First-principles data

We ran r2SCAN meta-GGA on the Al5Fe(112) surface (I4/mcm) and found that its surface energy is 1.44 J/m2.